Compound; Symmetry; Case; Theory; EA [eV]
orthorhombic In3NAs2; Imm2, no. 44; (100) facet, 4.0 Å thick; WC; 3.59
trigonal K2GeF6; -; (10-10) facet, 19.5 Å thick; HSE06@PBE; 0.88